First-principles data

[PBE] K1 Lu3 O5 (space group Cmcm): D_calc = 7.99 g/cm^3, energy relative to the most stable decomposition products = 85 meV per atom, cohesive energy = 6.31 eV per atom
[r2SCAN] As2 Mn2 Sr1 (space group P-3m1): D_calc = 4.97 g/cm^3, cohesive energy = 3.73 eV per atom
[r2SCAN] Cu2 Hg2 S3 (space group C2): D_calc = 6.76 g/cm^3, energy relative to the most stable decomposition products = 45 meV per atom, cohesive energy = 2.71 eV per atom
[r2SCAN+D4] Cl3 N1 O1 (space group P2_1/m): D_calc = 1.77 g/cm^3, energy relative to the most stable decomposition products = 78 meV per atom